First-principles data

compound	space group	system	theory	LTC along the c-axis [W/mK]
P2S7	P2_1/c	for T = 300 K	r²SCAN+rVV10	1.3